Computed values

the reaction Ta(HN(CH3)2)(N(CH3)2)(NH2)* → Ta(N(CH3)2)(NH2)* + HN(CH3)2* on N-terminated ε-TaN(10-11) was studied in rev-vdW-DF2, where its r(Ta···N) of the scissile bond in the transition structure equals 3.11 Å, its imaginary frequency of the transition state (magnitude, rigid slab) equals 121 cm-1, its net QTAIM charge on the adsorbate in the transition state equals 0.69 e and its change in forward activation energy on including zero-point energy equals -0.07 eV.